Calculated properties

Ta2N in P-3m1, randomly placed S atoms on N sites, 3.0 per 100 lattice sites, or 9% of the N sites by LDA on PBEsol geometries -> density of states at the Fermi level 0.41 states/(eV atom)
cobalt disilicide in Fm-3m, No. 225, silicon atoms randomly occupying cobalt lattice sites, 5.8 per 100 lattice sites, or 17% of the Co sites by LDA on PBEsol geometries -> density of states at the Fermi level 0.29 states/(eV atom)
molybdenum in Im-3m, No. 229, randomly located nitrogen interstitial defects (N_i), 3.0 per 100 lattice sites by LDA on PBEsol geometries -> density of states at the Fermi level 0.65 states/(eV atom)
zirconium nitride in Fm-3m, No. 225, suspended (100)-oriented film, 1.15 nm in thickness,, 5 atomic layers by PBEsol on rescaled r²SCAN geometries -> density of states at the Fermi level 0.328 states/(eV atom)
Ir in Fm-3m, free-standing 0.68 nm thick (110) film, 5 atomic layers by r2SCAN (remark: magnetic here, unlike the bulk, perhaps spuriously; functionals differ widely on its moments) -> density of states at the Fermi level 1.03 states/(eV atom)
scandium trialuminide in Pm-3m, No. 221, aluminum atoms randomly occupying scandium lattice sites, 2.9 per 100 lattice sites, or 12% of the Sc sites by PBEsol -> density of states at the Fermi level 0.38 states/(eV atom)
tantalum in Im-3m, No. 229, phosphorus atoms randomly occupying tantalum lattice sites, 12.0 per 100 lattice sites by PBEsol (remark: the lattice partly rebuilt itself on relaxing) -> density of states at the Fermi level 0.86 states/(eV atom)
osmium in P6₃/mmc, No. 194, freestanding [0001]-oriented nanowire, 0.73 nm in diameter,, 13 atoms per repeat by PBEsol on rescaled r²SCAN geometries (remark: functionals differ widely on its moments) -> density of states at the Fermi level 1.78 states/(eV atom)